DFT-HSE06 run on S₃SeSn₂ [R3̄m], -2.4% biaxial strain in the (0001) plane finished: calculated band gap = 1.55 eV
DFT-r2SCAN run on GaAlN2 [R-3m], at 16 GPa finished: calculated band gap = 3.49 eV